Computed values

ordered Mg₀.₂₅Zn₀.₇₅S (Pm, #6) (+2.4% uniaxial deformation along [010], cell otherwise fixed) was studied in DFT-PBEsol, where its mean distance to the nearest neighbour equals 2.346 Å, its shortest distance from S to its first shell of neighbours equals 2.315 Å and its longest distance from S to its first shell of neighbours equals 2.458 Å.